DFT results

BaSr2Pd2 (space group Cmc21) by vdW-DF-C09 => density of states within about 0.2 eV of the Fermi level 0.462 states/eV per atom
ZrTa5Ru6 (space group P2/m), (001) slab, 6.8 Å film by DFT-PBEsol => density of states within about 0.2 eV of the Fermi level 0.646 states/eV per atom
MoAl4 (space group I4/m), (100) slab, 16.4 Å film by DFT-PBEsol => density of states within about 0.2 eV of the Fermi level 0.557 states/eV per atom
In2Sn (space group C2/m), (001) slab, 13.0 Å film by DFT-PBEsol => density of states within about 0.2 eV of the Fermi level 0.466 states/eV per atom
Y3PtPd2In3 (space group P-62m), (10-10) slab, 19.7 Å film by DFT-PBEsol (remark: doubtful) => density of states within about 0.2 eV of the Fermi level 0.739 states/eV per atom
cementite-type Cr3C, (001) slab, 11.2 Å film by DFT-HSE06 => density of states within about 0.2 eV of the Fermi level 0.389 states/eV per atom
Ti5Fe4Rh (space group P4/mmm) by DFT-PBEsol => density of states within about 0.2 eV of the Fermi level 0.668 states/eV per atom, shear modulus (Hill average) 81.87 GPa, Young's modulus (Hill average) 217.0 GPa, elastic constant C11 348.8 GPa, elastic constant C12 113.7 GPa, elastic constant C13 152.9 GPa
Mn4NiAuN2 (space group P-6m2), (11-20) slab, 4.2 Å film by DFT-PBEsol (remark: doubtful) => density of states within about 0.2 eV of the Fermi level 0.675 states/eV per atom, spin polarisation near the Fermi level -32.62 %, largest spin moment on one atom 3.100 μB
Mn2FeGa (space group F-43m) by DFT-PBEsol (remark: doubtful) => density of states within about 0.2 eV of the Fermi level 0.971 states/eV per atom, mean Fermi velocity 1.345 10⁵ m/s, spin polarisation near the Fermi level 88.63 %, shear modulus (Hill average) 72.88 GPa, Young's modulus (Hill average) 193.4 GPa, elastic constant C11 224.4 GPa
LaPdBi2 (space group P4/nmm), (100) slab, 9.3 Å film by DFT-r2SCAN => density of states within about 0.2 eV of the Fermi level 0.588 states/eV per atom
NdRh2Ge2 (space group I4/mmm) by PBEsol+SOC => density of states within about 0.2 eV of the Fermi level 1.227 states/eV per atom, largest spin moment on one atom 3.036 μB, largest orbital moment on one atom, in size 2.008 μB [observed: ordered moment 3.02 μB (for Nd)]
V4GaGe (space group P4/mmm) by HISS => density of states within about 0.2 eV of the Fermi level 0.366 states/eV per atom
MoRu4Al3 (space group I4/mmm), (100) slab, 8.5 Å film by DFT-PBEsol => density of states within about 0.2 eV of the Fermi level 0.736 states/eV per atom
Au4Cu5Zn (space group C2/m), (010) slab, 7.7 Å film by DFT-HSE06 => density of states within about 0.2 eV of the Fermi level 0.253 states/eV per atom
MnP-type FeAs by BEEF-vdW (remark: not the ground state) => density of states within about 0.2 eV of the Fermi level 0.682 states/eV per atom, spin polarisation near the Fermi level -62.39 %, largest spin moment on one atom 0.540 μB [observed: ordered moment 0.5 μB (MnP type, for Fe, double-helical spin order)]
BaPd2Ag4 (space group I4/mmm), (100) slab, 7.0 Å film by DFT (LDA) => density of states within about 0.2 eV of the Fermi level 0.230 states/eV per atom
IrAuSn4, (101) surface slab, about 11 Å thick ({111} on the underlying cubic axes), with In for the outermost Sn by rMS-RPBEl => density of states within about 0.2 eV of the Fermi level 0.495 states/eV per atom
Fe2PdNi6 (space group C2/m), (001) surface, 14.3 Å film by DFT-PBEsol => density of states within about 0.2 eV of the Fermi level 1.239 states/eV per atom, spin polarisation near the Fermi level -72.50 %, largest spin moment on one atom 2.862 μB
LaGeI (space group P-3m1) by DFT (LDA) => density of states within about 0.2 eV of the Fermi level 0.351 states/eV per atom
La2Ru2Al (space group Immm), (100) slab, 4.0 Å film by DFT-PBEsol => density of states within about 0.2 eV of the Fermi level 0.824 states/eV per atom
Ca3Mg4Y2, (0001) surface slab, about 10 Å thick (on the ordered crystal's own axes), with Sr for the outermost Ca by SCAN+rVV10 => density of states within about 0.2 eV of the Fermi level 1.018 states/eV per atom
FeRh2Al3 (space group P4/mmm), (101) slab, 8.3 Å film by WC => density of states within about 0.2 eV of the Fermi level 0.555 states/eV per atom, spin polarisation near the Fermi level -46.94 %, largest spin moment on one atom 1.744 μB
Zr2ZnIn (space group I4/mmm), (100) slab, 6.5 Å film by DFT-PBEsol => density of states within about 0.2 eV of the Fermi level 1.116 states/eV per atom
Fe5Ir4 (space group I4/mmm), (110) slab, 11.0 Å film by optPBE-vdW => density of states within about 0.2 eV of the Fermi level 1.346 states/eV per atom, spin polarisation near the Fermi level -18.60 %, largest spin moment on one atom 2.762 μB